Simulation summary

We ran DFT (r2SCAN) on Ni5EuH4 in Cmmm, no. 65 and found that its shear modulus is 57 GPa and its modulus of elasticity is 150 GPa.